Computed values

Compound, Space group, experiment, Functional, Remark, Result
B-type pentoxide-type Nb2O5(111) covered by Pb(111), -, -, r2SCAN+rVV10, this method failed a lab check: a work of adhesion's change between two substrates, interfacial work of separation 0.410 J/m^2; work of adhesion (limited to the metal's work of cohesion) 0.408 J/m^2; contact angle θ 97.1 deg
C49 HfGe2(010) on orthorhombic AlGaN2(100) [wurtzite (11-20)], -, -, r2SCAN+rVV10, -, shortest interfacial contact distance 2.13 Å; interface dipole barrier 0.719 eV
"Im-3m V(110) on Cmc21 Al4CO4(010), fit 2", -, -, r2SCAN+rVV10, -, shortest interfacial contact distance 1.97 Å; interface dipole barrier 0.0597 eV
rhombohedral Al4C3(0001) on cubic ThO2(111), -, -, r2SCAN+rVV10, -, interfacial work of separation 0.815 J/m^2; shortest interfacial contact distance 1.94 Å; interface dipole barrier 0.884 eV
fcc Cu(100) on orthorhombic HfTe5(010), -, -, r2SCAN+rVV10, -, interfacial work of separation 0.918 J/m^2; shortest interfacial contact distance 2.42 Å; work function of Cu minus that of HfTe5 0.122 eV
hexagonal InGaO3(11-20)/B1 MgO(100) stack, -, -, r2SCAN+rVV10 with HSE06 band edges, -, valence band offset ΔEv (positive if lower in MgO) -0.235 eV; conduction band offset ΔEc (positive if lower in MgO) -3.63 eV
monoclinic Ta6S(001) on orthorhombic NiSi(111), -, -, r2SCAN+rVV10, -, interfacial work of separation 4.91 J/m^2; shortest interfacial contact distance 2.44 Å; work function of Ta6S minus that of NiSi -0.810 eV
Fm-3m Li2Te(111) on I4/mmm La2O2Te(103), -, -, r2SCAN+rVV10 with HSE06 band edges, -, valence band offset ΔEv (positive if lower in La2O2Te) -0.531 eV; conduction band offset ΔEc (positive if lower in La2O2Te) -0.228 eV
monolayer MgAl2Se4 stacked on monolayer HfSSe, -, -, r2SCAN+rVV10 with HSE06 band edges, "unreliable, as it has next to no gap; this method failed a lab check: barrier for holes", valence band offset ΔEv (positive if lower in MgAl2Se4) -0.822 eV
orthorhombic CaZrO3(001)/orthorhombic Sr2Nb2O7(010) stack, -, -, r2SCAN+rVV10 with HSE06 band edges, -, valence band offset ΔEv (positive if lower in Sr2Nb2O7) 0.504 eV; conduction band offset ΔEc (positive if lower in Sr2Nb2O7) 2.08 eV
rock-salt NbN(100) on double perovskite Ca3WO6(010), -, -, r2SCAN+rVV10, -, shortest interfacial contact distance 1.95 Å; interface dipole barrier -0.0174 eV
orthorhombic ScAlN2(100) [wurtzite (11-20)]/tetragonal NiSi3P4(101) stack, -, -, r2SCAN+rVV10 with HSE06 band edges, -, valence band offset ΔEv (positive if lower in NiSi3P4) -1.32 eV; conduction band offset ΔEc (positive if lower in NiSi3P4) 1.98 eV
TiN(001) on ZrO2-ended BaZrO3(001) (cubic perovskite structure), -, -, r2SCAN+rVV10, -, interlayer distance at the interface 2.23 Å
ZrO2(−111) (baddeleyite type) covered by Cu(001), -, Cu on ZrO2: work of adhesion 0.65 J/m² (liquid metal), r2SCAN+rVV10, this method failed a lab check: a work of adhesion's change between two substrates, interfacial work of separation 1.06 J/m^2; work of adhesion (limited to the metal's work of cohesion) 1.06 J/m^2; contact angle θ 118 deg
Fm-3m Pt(111) on P-3m1 Hf2N2S(0001), -, -, r2SCAN+rVV10 with HSE06 band edges, this method failed a lab check: a barrier's change between two metals on one substrate, Schottky barrier height for electrons 0.412 eV; Schottky barrier height for holes 1.34 eV
tetragonal CoPt(100) on t-ZrO2(100), -, -, r2SCAN+rVV10 with HSE06 band edges, this method failed a lab check: a barrier's change between two metals on one substrate, Schottky barrier height for electrons 1.86 eV; Schottky barrier height for holes 3.83 eV
rhombohedral KPrS2(10-14) on cubic BaSnO3(110), -, -, r2SCAN+rVV10, -, interfacial work of separation 0.831 J/m^2; shortest interfacial contact distance 2.40 Å; interface dipole barrier -0.0362 eV
face-centered cubic Pt(111) on hexagonal Pt2B(0001), -, -, r2SCAN+rVV10, -, interfacial work of separation 4.04 J/m^2; shortest interfacial contact distance 2.58 Å; work function of Pt minus that of Pt2B 0.401 eV
bct In(101) on AlB2-type YbSi2(11-21), -, -, r2SCAN+rVV10, -, interfacial work of separation 1.09 J/m^2; shortest interfacial contact distance 2.72 Å
monolayer GaS on Os(10-10), -, -, r2SCAN+rVV10 with HSE06 band edges, "the sheet didn't stay whole; this method failed a lab check: a barrier's change between two contacts, against spectra", Schottky barrier height for electrons 1.01 eV; Schottky barrier height for holes 2.27 eV
Cu6InGe, P-6m2, -, r2SCAN+rVV10, -, formation energy per atom 0.0 eV/atom
P63/mmc WS2(0001) on I-42d CuBSe2(101), -, -, r2SCAN+rVV10, -, interfacial work of separation 0.382 J/m^2; shortest interfacial contact distance 2.27 Å; interface dipole barrier -0.283 eV
"hexagonal NbB2(0001) on SiC(111)B (F-43m), fit 2", -, -, r2SCAN+rVV10 with HSE06 band edges, this method failed a lab check: a barrier's change between two metals on one substrate, Schottky barrier height for electrons -0.163 eV; Schottky barrier height for holes 2.39 eV
Fd-3m Si(110) on Pnma La2TiO5(001), -, -, r2SCAN+rVV10, -, interfacial work of separation 1.86 J/m^2; shortest interfacial contact distance 1.67 Å; interface dipole barrier 2.88 eV
Pm-3m MgPd(110) on R-3c NdAlO3(10-14), -, -, r2SCAN+rVV10 with HSE06 band edges, this method failed a lab check: a barrier's change between two metals on one substrate; 4f levels left out, Schottky barrier height for electrons 1.50 eV; Schottky barrier height for holes 4.17 eV
monolayer MgBr2 stacked on monolayer HfSe2, -, -, r2SCAN+rVV10, -, binding energy between the layers 10.8 meV/Å²; van der Waals gap 3.59 Å; interfacial dipole step ΔV -0.0764 eV
P63/mmc Nb2AlC(0001) on R-3m Ge4As2Te7(0001), -, -, r2SCAN+rVV10, this method failed a lab check: work of separation, interfacial work of separation 2.57 J/m^2
monolayer GaS on Mo(110), -, -, r2SCAN+rVV10, -, ideal work of separation (unrelaxed) 1.35 J/m^2; equilibrium interlayer distance deq 2.29 Å; WF of the contact 4.70 eV; vacuum level shift on adding the 2D layer -0.305 eV
Fm-3m Au(111) on R-3m B6P(0001), -, -, r2SCAN+rVV10, this method failed a lab check: work of separation, interfacial work of separation 3.23 J/m^2
"NaCl-type TbAs(100) on L12 Ni3Si(110), fit 2", -, -, r2SCAN+rVV10, -, interfacial work of separation 2.70 J/m^2; shortest interfacial contact distance 2.31 Å; work function of TbAs minus that of Ni3Si -0.528 eV
face-centered cubic Pb(110) on orthorhombic CaCl2(010), -, -, r2SCAN+rVV10 with HSE06 band edges, this method failed a lab check: a barrier's change between two metals on one substrate, Schottky barrier height for electrons 2.42 eV; Schottky barrier height for holes 4.63 eV
Fm-3m Ni(111) on P63/mmc Al5C3N(0001), -, -, r2SCAN+rVV10, -, shortest interfacial contact distance 2.17 Å; interface dipole barrier 1.65 eV